Task: estimate the rev-vdW-DF2 result for CH3CH2CH adsorbed on Al/Cu-terminated η2-CuAl(001) (axes b < c < a).
Answer: closest C(ads)–Al(surf) contact 2.05 Å, longest C-H bond length in the adsorbate 1.11 Å and C-C bond length of the adsorbed species 1.53 Å

Task: estimate the rev-vdW-DF2 result for CH3 adsorbed on Al-terminated γ-TiAl(110) precovered with 3.7 CH3CH(CH3)O per nm² (1.37 nm² surface supercell) (remark: the search may have missed a lower arrangement of the layer).
Answer: closest C(ads)–Al(surf) contact 2.03 Å and C–H bond distance in the adsorbate 1.10 Å

Q: What does rev-vdW-DF2 give for C2 adsorbed on Al/Ru-terminated RuAl(110)?
A: The closest C(ads)–Al(surf) contact is 1.97 Å, the closest C(ads)–Ru(surf) contact is 2.11 Å and the C-C bond length of the adsorbed species is 1.34 Å.

Q: What does rev-vdW-DF2 give for Al(CH₃)₃ on the Al-terminated (110) surface of Al₃Ta precovered with 7.2 Br/nm² (1.4 nm² surface supercell) (remark: the surface itself rearranges; the layer rearranges into a lower form than its reference; the layer has a lower arrangement that the search missed; may include a further rebuilding of the surface)?
A: The closest C(ads)–Al(surf) contact is 2.10 Å and the longest Al-C bond length in the adsorbate is 2.17 Å.

Q: What does rev-vdW-DF2 give for CHNH₂ on Al-terminated ZrAl₃(110) with the ZrAl₃-type (D0₂₃) structure?
A: The closest C(ads)–Al(surf) contact is 1.96 Å, the closest C(ads)–Zr(surf) contact is 2.53 Å, the closest N(ads)–Al(surf) contact is 1.96 Å, the C–H bond distance in the adsorbate is 1.10 Å, the C–N bond distance in the adsorbate is 1.51 Å and the N–H bond distance in the adsorbate is 1.03 Å.